First-principles data

formula & space group & system & functional & remark & (+1/+2) level relative to the valence band maximum [eV] & rate of change with pressure of E$_{T}$ − E$_{V}$ for the (+2/+1) level [meV/GPa] & pressure coefficient of E$_{C}$ − ε(+2/+1) [meV/GPa] \\
\hline
monoclinic hafnium oxide & P2$_{1}$/c & copper-scandium pair (Cu$_\text{i}$–Sc$_\text{Hf}$), lowest-energy configuration for each charge state & hybrid DFT (HSE06) & not checked against measurements & 0.88 & -4 & 4 \\